First-principles data

Compound & Space group & measured & Functional & Remark & Result \\
\hline
Ti2CaO5 & C2 & - & r2SCAN & - & gap slope with pressure -19.6 meV/GPa; theoretical gap slope with log volume 2.79 eV; theoretical least direct gap slope with log volume 2.28 eV; hydrostatic bulk modulus 142 GPa \\
BiAg4F7 & C2/m & - & r²SCAN+rVV10 & - & gap slope with pressure -20.7 meV/GPa; theoretical gap slope with log volume 0.80 eV; theoretical least direct gap slope with log volume 1.69 eV; hydrostatic bulk modulus 38.8 GPa \\
MgCr2Sb2P4O16 & P-1 & - & r²SCAN+U & - & gap slope with pressure -41.5 meV/GPa; theoretical gap slope with log volume 2.19 eV; theoretical least direct gap slope with log volume 2.05 eV; log moment slope with log volume 0.04; hydrostatic bulk modulus 52.8 GPa \\
monoclinic ytterbium oxyhydroxide & - & - & r2SCAN & - & gap slope with pressure 5.4 meV/GPa; theoretical gap slope with log volume -0.65 eV; theoretical least direct gap slope with log volume -0.81 eV; log moment slope with log volume 0.00; hydrostatic bulk modulus 122 GPa \\
calcium metagermanate (CaGeO3) & P-1 & bulk modulus = 82 GPa (wollastonite) & r2SCAN & - & gap slope with pressure 43.9 meV/GPa; theoretical gap slope with log volume -3.13 eV; theoretical least direct gap slope with log volume -2.49 eV; hydrostatic bulk modulus 71.4 GPa \\
AgGeTeO6 & C2/c & - & r2SCAN & - & gap slope with pressure 3.6 meV/GPa; theoretical gap slope with log volume -0.37 eV; theoretical least direct gap slope with log volume -0.34 eV; log moment slope with log volume -0.14; hydrostatic bulk modulus 100 GPa \\
C3H5N3S & P2_1/c & - & r²SCAN+rVV10 & - & gap slope with pressure -188 meV/GPa; theoretical gap slope with log volume 2.10 eV; theoretical least direct gap slope with log volume 2.06 eV; hydrostatic bulk modulus 11.2 GPa \\
C25H27N3O4 & P1 & - & r²SCAN+rVV10 & - & gap slope with pressure -90.8 meV/GPa; theoretical gap slope with log volume 0.99 eV; theoretical least direct gap slope with log volume 0.99 eV; hydrostatic bulk modulus 10.9 GPa \\
C11H14Ag2I3NS2 & P-1 & - & r²SCAN+rVV10 & - & gap slope with pressure 56.4 meV/GPa; theoretical gap slope with log volume -0.72 eV; theoretical least direct gap slope with log volume -0.81 eV; hydrostatic bulk modulus 12.7 GPa \\
TaZnO3 & P-1 & - & r2SCAN & - & gap slope with pressure -22.9 meV/GPa; theoretical gap slope with log volume 3.62 eV; theoretical least direct gap slope with log volume -1.49 eV; hydrostatic bulk modulus 158 GPa \\
Fe4S5 & P4/n & - & r²SCAN+rVV10 & - & gap slope with pressure -71.8 meV/GPa; theoretical gap slope with log volume 1.62 eV; theoretical least direct gap slope with log volume 1.62 eV; log moment slope with log volume 0.25; hydrostatic bulk modulus 22.5 GPa \\
GaCuGeTe4 & I-4 & - & r²SCAN+rVV10 & - & gap slope with pressure -67.7 meV/GPa; theoretical gap slope with log volume 2.67 eV; theoretical least direct gap slope with log volume -1.25 eV; hydrostatic bulk modulus 39.5 GPa \\
C9H10N4O2 & P-1 & - & r²SCAN+rVV10 & - & gap slope with pressure -141 meV/GPa; theoretical gap slope with log volume 1.81 eV; theoretical least direct gap slope with log volume 1.81 eV; hydrostatic bulk modulus 12.8 GPa \\
VSbO5 & C2/c & - & r2SCAN & - & gap slope with pressure 11.4 meV/GPa; theoretical gap slope with log volume -0.70 eV; theoretical least direct gap slope with log volume -0.70 eV; hydrostatic bulk modulus 61.4 GPa \\
potassium hexachloromanganate(IV) (K2MnCl6) & Fm-3m & - & r²SCAN+U & - & gap slope with pressure -55.3 meV/GPa; theoretical gap slope with log volume 0.96 eV; theoretical least direct gap slope with log volume 0.79 eV; log moment slope with log volume 0.17; hydrostatic bulk modulus 17.4 GPa \\
Ru2Gd5O12 & C2/m & - & r2SCAN & - & gap slope with pressure 4.5 meV/GPa; theoretical gap slope with log volume -0.73 eV; theoretical least direct gap slope with log volume -0.74 eV; log moment slope with log volume 0.04; hydrostatic bulk modulus 161 GPa \\
Sr6N2Te3 & R-3c & - & r²SCAN+rVV10 & - & gap slope with pressure 69.3 meV/GPa; theoretical gap slope with log volume -3.00 eV; theoretical least direct gap slope with log volume -3.00 eV; hydrostatic bulk modulus 43.4 GPa \\
FeAg2SbO6 & P2_1/c & - & r²SCAN+U & - & gap slope with pressure -2.7 meV/GPa; theoretical gap slope with log volume 0.44 eV; theoretical least direct gap slope with log volume 0.25 eV; log moment slope with log volume 0.10; hydrostatic bulk modulus 161 GPa \\
ZnNaKO2 & C2/c & - & r2SCAN & - & gap slope with pressure 56.6 meV/GPa; theoretical gap slope with log volume -3.38 eV; theoretical least direct gap slope with log volume -3.38 eV; hydrostatic bulk modulus 59.6 GPa \\
Ba5Bi2O11 & C2 & - & r2SCAN & - & gap slope with pressure 61.8 meV/GPa; theoretical gap slope with log volume -4.00 eV; theoretical least direct gap slope with log volume -4.00 eV; hydrostatic bulk modulus 64.7 GPa \\
TlSbP2S6 & P21 & - & r²SCAN+rVV10 & - & gap slope with pressure -175 meV/GPa; theoretical gap slope with log volume 3.65 eV; theoretical least direct gap slope with log volume 3.50 eV; hydrostatic bulk modulus 20.9 GPa \\
Li4Be3P3O12Br & P-43n & - & r2SCAN & - & gap slope with pressure 84.0 meV/GPa; theoretical gap slope with log volume -6.16 eV; theoretical least direct gap slope with log volume -6.16 eV; hydrostatic bulk modulus 73.4 GPa \\
Ba3IrC3N3 & P6_3/m & - & r2SCAN & - & gap slope with pressure -2.2 meV/GPa; theoretical gap slope with log volume 0.12 eV; theoretical least direct gap slope with log volume -1.43 eV; hydrostatic bulk modulus 55.1 GPa \\
Sr3CaTe4 & Cmmm & - & r²SCAN+rVV10 & - & gap slope with pressure -68.8 meV/GPa; theoretical gap slope with log volume 2.60 eV; theoretical least direct gap slope with log volume 2.60 eV; hydrostatic bulk modulus 37.8 GPa \\
FeKAs2O7 & P-1 & - & r²SCAN+U & - & gap slope with pressure 11.1 meV/GPa; theoretical gap slope with log volume -0.47 eV; log moment slope with log volume -0.01; hydrostatic bulk modulus 42.5 GPa \\
CuNd2KS4 & Cmcm & - & r2SCAN & 4f levels left out & gap slope with pressure -38.5 meV/GPa; theoretical gap slope with log volume 2.00 eV; theoretical least direct gap slope with log volume 1.65 eV; hydrostatic bulk modulus 52.0 GPa \\
PdNiF5 & P-1 & - & r²SCAN+U & - & gap slope with pressure -44.9 meV/GPa; theoretical gap slope with log volume 1.41 eV; theoretical least direct gap slope with log volume 1.26 eV; log moment slope with log volume 0.14; hydrostatic bulk modulus 31.4 GPa \\
indium tellurate (In2TeO6) & P321 & - & r2SCAN & - & gap slope with pressure 53.1 meV/GPa; theoretical gap slope with log volume -8.74 eV; theoretical least direct gap slope with log volume -8.65 eV; hydrostatic bulk modulus 165 GPa \\
tristrontium diantimonide (Sr3Sb2) & P-3m1 & - & r²SCAN+rVV10 & - & gap slope with pressure -113 meV/GPa; theoretical gap slope with log volume 3.46 eV; theoretical least direct gap slope with log volume -0.40 eV; hydrostatic bulk modulus 30.6 GPa \\
SrTiGeO5 & P21/c & - & r2SCAN & - & gap slope with pressure -5.8 meV/GPa; theoretical gap slope with log volume 0.63 eV; hydrostatic bulk modulus 109 GPa \\
indium monofluoride (InF) & Pbcm & - & r²SCAN+rVV10 & - & gap slope with pressure -230 meV/GPa; theoretical gap slope with log volume 4.72 eV; theoretical least direct gap slope with log volume 5.52 eV; hydrostatic bulk modulus 20.5 GPa \\
BaSi4O9 & P321 & - & r2SCAN & - & gap slope with pressure 48.9 meV/GPa; theoretical gap slope with log volume -5.94 eV; theoretical least direct gap slope with log volume -5.94 eV; hydrostatic bulk modulus 121 GPa \\